First-principles data

Crystal, Symmetry, Case, Functional, Remark, Result
YSc₄, "I4/mmm, tetragonal", "(110) slab, 7.0 Å film", DFT (r2SCAN), -, density of states within about 0.2 eV of the Fermi level 2.349 states/eV per atom
Ni₃B (trinickel boride), "Cmcm, orthorhombic", "(100) slab, 5.4 Å film", HSEsol, -, density of states within about 0.2 eV of the Fermi level 0.415 states/eV per atom
VCo₃, -, "(0001)-cut slab, about 14 Å thick, with Ru for the outermost Co", optB88-vdW, -, density of states within about 0.2 eV of the Fermi level 1.200 states/eV per atom
Ta₃VW₄, "P4/mmm, tetragonal", "(110) slab, 6.7 Å film", hybrid DFT (HSE06), doubtful, density of states within about 0.2 eV of the Fermi level 0.690 states/eV per atom
In₃Se, "R3̄m, rhombohedral", -, rev-vdW-DF2, -, density of states within about 0.2 eV of the Fermi level 0.376 states/eV per atom; mean Fermi velocity 9.284 10⁵ m/s
Zr2ZnIn, P4/mmm, -, DFT-PBEsol, -, density of states within about 0.2 eV of the Fermi level 0.840 states/eV per atom; mean Fermi velocity 2.961 10⁵ m/s; shear modulus (Hill average) 46.06 GPa; Young's modulus (Hill average) 120.9 GPa; elastic constant C11 144.2 GPa; elastic constant C12 88.45 GPa
IrCo2Cu2Al5, C2/m, "(010) surface, 8.0 Å film", DFT (r2SCAN), -, density of states within about 0.2 eV of the Fermi level 0.558 states/eV per atom
Mo4Cr3, I4/mmm, "(100) surface, 6.0 Å film", HISS, -, density of states within about 0.2 eV of the Fermi level 0.580 states/eV per atom
Zr₆ZnSb₂, "P6̄2m, hexagonal", "(101̄0) slab, 19.8 Å film", DFT (r2SCAN), -, density of states within about 0.2 eV of the Fermi level 0.796 states/eV per atom
Au₃CuIn, "P2₁/c, monoclinic", "(001) slab, 4.2 Å film", hybrid DFT (HSE06), -, density of states within about 0.2 eV of the Fermi level 0.243 states/eV per atom
Ti3Zn2Ga, P4/mmm, -, r2SCAN+D3(BJ)+SOC, -, density of states within about 0.2 eV of the Fermi level 0.910 states/eV per atom
TiSi (titanium monosilicide), -, "(010)-cut slab, about 8 Å thick, with Ta for the outermost Ti", DFT-PBEsol, -, density of states within about 0.2 eV of the Fermi level 0.708 states/eV per atom
LaNi2Ga, -, "(10-10) film, about 11 Å thick (on the ordered crystal's own axes)", DFT (r2SCAN), doubtful, density of states within about 0.2 eV of the Fermi level 0.666 states/eV per atom
Zr₂S, "P3̄m1, trigonal", "(112̄0) slab, 14.1 Å film", DFT-PBEsol, -, density of states within about 0.2 eV of the Fermi level 0.758 states/eV per atom
YIr₄Ga₆, "I4̄2m, tetragonal", "(001) slab, 4.6 Å film", MS0, -, density of states within about 0.2 eV of the Fermi level 0.682 states/eV per atom
PtNi₂Cu₅, "I4/mmm, tetragonal", -, hybrid DFT (HSE06), -, density of states within about 0.2 eV of the Fermi level 0.309 states/eV per atom